Calculated properties

compound, case, functional, remark, length of the shortest adsorbate-to-surface C-Ru bond [angstrom]
"C2H2 adsorbed on Ru(0001), with a full layer of H in fcc hollows", "coverage 0.99 per nm², intact", RPBE, "at best metastable, as a reacted form is lower in r2SCAN+rVV10; a bond of the surface opens", 2.07